Calculated properties

Calculations on Ga₆Sr₄O₁₂Te [I4̄3m, #217] with LC-ωPBE yield a calculated band gap of 8.22 eV.
Calculations on AgScGeO4 [I-4] with DFT-HSE06 yield a calculated band gap of 3.66 eV.